First-principles data

crystal	method	remark	adsorption energy (negative if bound) [eV]	formation energy (against NH3(g), H2O(g) and H2(g)) [eV]
NO/Cu(111) adsorption system	r²SCAN+rVV10//rev-vdW-DF2	the same calculation in rev-vdW-DF2 missed its lab check	-1.30	3.15